Calculated properties

Task: estimate the DFT (r2SCAN) result for Ba3Np2PuO9 (space group C2/m).
Answer: electron density-of-states effective mass 13 mₑ, effective density of states at the conduction band edge at 300 K 1.2e+21 cm⁻³, energy distance to the next-lowest conduction band with the same spin orientation 0.35 eV, hole effective mass m_h* 14 mₑ, hole density-of-states effective mass 11 mₑ and effective density of states at the valence band edge at 300 K 8.6e+20 cm⁻³